Simulation summary

## hydroxylated m-HfO₂(1̄11) surface (OH coverage: 2.3 nm⁻² terminal, 2.3 nm⁻² bridging), band of the antisymmetric C-H stretch of CH3 bonded to Si (6 modes per cell) at the reacting site after the step O-H* + SiMe3Cl → O-SiMe3* + HCl, in-plane cell area of 1.3 nm²
PBEsol results
remark: the product may have lower forms
mean bond distance of the stretching bonds: 1.105 Å

## gas-phase reaction PtF6 → PtF5 + F
PBE0-D3(BJ) results
remark: not checked against measurements; spin-orbit coupling is treated only roughly
ΔH_298K of reaction: 210.2 kJ mol⁻¹
reaction entropy at 298 K and 1 bar: 170 J/(mol K)

## amorphous In-Ga-Zn oxide (In:Ga:Zn = 1:2:1), O atom (bonded to 2 Ga and 1 Zn at 1.82 to 1.97 Å), defect-free, quenched sample 3
r2SCAN results
remark: such values missed their lab check; a learned potential made the glass
¹⁷O quadrupole coupling constant (C_Q): 5.34 MHz
η (EFG): 0.47

## 180° domain boundary on (101̄0) in wurtzite Al₀.₆₆₇Gd₀.₃₃₃N, IDB* (zigzag) domain wall, one random supercell of 216 sites, no configurational averaging
r2SCAN+rVV10 results
average aluminum bond length within a domain: 1.934 Å
average gadolinium bond length within a domain: 2.298 Å
mean bond length of Al at the wall: 1.925 Å
mean bond length of Gd at the wall: 2.277 Å

## gaseous Zr(NMe2)(OH)2, name: (dimethylamido)dihydroxozirconium
ωB97X-D3(BJ) results
R_Zr–N: 2.027 Å
Zr–O interatomic distance (central atom to ligand): 1.946 Å
angle N-Zr-O: 115 °
O-Zr-O bond angle: 130 °

## amorphous SiO₂ with 4.1 × 10¹⁴ OH groups/cm², reaction O-H* + SiH3(NiPr2) → O-SiH2(NiPr2)* + H2 (first ligand exchange), in-plane supercell area of 1.45 nm²
transition-state theory on rev-vdW-DF2//r2SCAN+rVV10 results
remark: r2SCAN+rVV10 missed its lab check on barriers; one patch of a glass that a learned potential made
base-10 log of the elementary-step rate constant, in s⁻¹, from the adsorbed initial state at 100 °C: -3.9
base-10 log of the elementary-step rate constant, in s⁻¹, from the adsorbed initial state at 200 °C: -0.4
base-10 log of the elementary-step rate constant, in s⁻¹, from the adsorbed initial state at 300 °C: 2.0
base-10 log of the elementary-step rate constant, in s⁻¹, from the adsorbed initial state at 400 °C: 3.6

## tetragonal (P42/nmc) HfO₂:Ni with Ni at a cation-site fraction of 9.38% and compensating V_O at an O-site fraction of 4.69%, no applied stress, one SQS realization with cell contents Hf₂₉Ni₃O₆₁
r2SCAN+rVV10 results
remark: the tetragonal cell is distorted, and is tetragonal only on average
mean Born dynamical charge of Ni: 2.20 e
mean Born dynamical charge of Hf: 5.16 e
mean Born dynamical charge of O: -2.56 e

## the reaction CH2CO* → CHCO* + H* on Co(0001)
rev-vdW-DF2 results
remark: this method missed its lab check
intrinsic activation energy of the surface step, from the adsorbed reactant: 0.32 eV
transition-state energy relative to the gas-phase reactant: -1.12 eV

## Ce-doped antipolar orthorhombic HfO₂ (Pbca, 6.25% cation substitution, dopants filling neighboring cation planes one after another, planes normal to the polar-phase b axis), relaxed lattice, Hf₃₀Ce₂O₆₄ simulation cell
r2SCAN+rVV10 results
mean atomic charge of Ce from Bader analysis: 2.42 e
mean atomic charge of Hf from Bader analysis: 2.73 e
mean atomic charge of O from Bader analysis: -1.36 e

## dissociation of adsorbed CH₃CHCHCH₂ into adsorbed CH₂CHCHCH₂ and H on Rh(211)
optB88-vdW//rev-vdW-DF2 results
remark: the same calculation in rev-vdW-DF2 missed its lab check
intrinsic activation energy of the surface step, from the adsorbed reactant: 0.32 eV

## the gas-phase ligand exchange Cu(iPr-amd) + AlH(CH3)2 → CuH + Al(iPr-amd)(CH3)2, iPr-amd: N,N'-diisopropylacetamidinate
PW6B95-D3(BJ)//ωB97X-D3(BJ) results
remark: not checked against measurements
enthalpy change at 298 K from the separated reactants to the singlet activated complex of step 2 of 2: -228.4 kJ mol⁻¹

## gas-phase ion-pair dissociation e⁻ + RhO₃ → RhO₂⁺ + O⁻ + e⁻
B2GP-PLYP-D3(BJ)//ωB97X-D3(BJ) results
remark: not checked against measurements
thermodynamic threshold energy at 0 K: 11.69 eV

## a-Si₃N₄ (F: 4.3 nm⁻², NH: 4.3 nm⁻²), reaction N-H* + MoCl5 → N-MoCl4* + HCl, A = 1.16 nm² per cell
HSE06-D3(BJ)//r2SCAN+rVV10 results
remark: not checked against measurements; its edge-sharing tetrahedra may be unusually reactive; one patch of a glass that a learned potential made; the slab has a lower form
E(adsorbed products) − E(separated reactants): -1.17 eV
ΔE, separated reactants → separated products: -0.73 eV
desorption energy of the gaseous by-product: 0.44 eV

## amorphous GeS2, one He atom, at one cell's bottleneck, centred 2.71 Å from the nearest atom of the undisturbed glass, closest contact He to S 2.75 Å, at the transition state
r2SCAN+rVV10 results
remark: a learned potential made the glass
largest harmonic wavenumber of the guest species with the host immobilized: 300 cm-1
harmonic vibrational frequency of the guest's 2nd highest mode with the glass atoms frozen: 220 cm-1

## α-BeO, P at the O position (PO), defect charge -1, conc. 1E20 cm-3, w/o free-carrier scattering, directional avg.
HSE06 (partly with r2SCAN force constants) + T-matrix and Boltzmann transport results
remark: the same calculation in r2SCAN missed its lab check on dopants that give free carriers; the defect's scattering is probably a little low; the change in the bonds probably reaches beyond the atoms calculated
thermal conductivity (lattice part, 200 K): 281 W/m-K
thermal conductivity (lattice part, 400 K): 145 W/m-K
thermal conductivity (lattice part, 600 K): 103 W/m-K

## Ru (space group P6₃/mmc, No. 194), H atoms dispersed at random in the lattice interstices, 3.1 defects per 100 lattice sites
PBEsol results
DOS at E_F: 0.88 states/(eV atom)